DFT results

Task: estimate the BLYP result for Al3Ni8B [P422].
Answer: DOS within ~0.4 eV of E_F 0.692 states/eV per atom

Task: estimate the DFT-LDA result for Mg3Cu3S4Te2 [P3m1] (at 4 GPa).
Answer: DOS within ~0.4 eV of E_F 0.531 states/eV per atom

Task: estimate the BEEF-vdW result for SnAgBa [C2].
Answer: DOS within ~0.4 eV of E_F 0.366 states/eV per atom

Q: What does WC give for Pt5PdAg2 [Amm2]?
A: The DOS within ~0.4 eV of E_F is 1.084 states/eV per atom.

Q: What does r2SCAN meta-GGA give for In4Sn [C2/m]?
A: The DOS within ~0.4 eV of E_F is 0.446 states/eV per atom.

Q: What does SOGGA give for BaAgGa3 [Fmm2]?
A: The DOS within ~0.4 eV of E_F is 0.427 states/eV per atom.

Q: What does GGA-PBEsol give for CsCl-type RuSc?
A: The DOS within ~0.4 eV of E_F is 0.912 states/eV per atom, the VRH shear modulus G is 58.08 GPa, the Young's modulus E in the Hill approximation is 155.1 GPa, the c11 is 258.1 GPa, the c12 is 105.8 GPa and the c44 is 48.39 GPa.
Experiment gives it a Young's modulus of 155 GPa (B2).

Task: estimate the AM05 result for YMg2Si2 [P4/mmm].
Answer: DOS within ~0.4 eV of E_F 0.328 states/eV per atom

Q: What does HSEsol give for Ni4PdCr [F-43m] (remark: not the ground state)?
A: The DOS within ~0.4 eV of E_F is 0.479 states/eV per atom, the spin polarization near E_F is -34.69 % and the highest spin magnetic moment among all atomic sites is 3.779 μ_B.

Task: estimate the HSE06 hybrid DFT result for GaAl3YSr [R3m].
Answer: DOS within ~0.4 eV of E_F 0.433 states/eV per atom, VRH shear modulus G 45.33 GPa, Young's modulus E in the Hill approximation 110.1 GPa, maximum zone-centre phonon frequency ω_max of the modelled cell 335.2 cm-1, enthalpy of mixing ΔH_mix from the F-43m end members SrYAl4 and SrYGa4 -6.303 meV/atom and Hill-averaged Poisson ratio 0.214

Task: estimate the PBEsol+SOC result for C14 WBe2 [P63/mmc].
Answer: DOS within ~0.4 eV of E_F 0.234 states/eV per atom

Task: estimate the GGA-PBEsol result for Au2Ag2Nb [Cm].
Answer: DOS within ~0.4 eV of E_F 0.755 states/eV per atom, VRH shear modulus G 39.94 GPa, Young's modulus E in the Hill approximation 110.8 GPa, maximum zone-centre phonon frequency ω_max of the modelled cell 185.4 cm-1, enthalpy of mixing ΔH_mix from the I4/m end members NbAu4 and NbAg4 -48.54 meV/atom and Hill-averaged Poisson ratio 0.387